At the r²SCAN level, the Co$_{5}$NiPt$_{6}$ (001) surface (space group Immm, No. 71) (11.3 Å thick film) shows a magnetic moment of 1.14 μ_B/atom.